Computed values

Al(C5H7O2)(OH)(H2O)3⁺ (aq), octahedral, singlet, ligand bound by 2 carbonyl O; ligand, in any protonation state: acetylacetonate by ωB97M-V/SMD//B3LYP-D4 with no outer waters => lowest Wiberg bond order from Al to the ligand's carbonyl O 0.41, highest Wiberg bond order from Al to the ligand's carbonyl O 0.42, Wiberg bond order from Al to hydroxide 0.58, Wiberg bond order from Al to water 0.32
Al(C5H7O2)2(H2O)2⁺ (aq), octahedral, singlet, ligand bound by 4 carbonyl O; ligand, in any protonation state: acetylacetonate by ωB97M-V/SMD//B3LYP-D4 with no outer waters => lowest Wiberg bond order from Al to the ligand's carbonyl O 0.42, highest Wiberg bond order from Al to the ligand's carbonyl O 0.43, Wiberg bond order from Al to water 0.33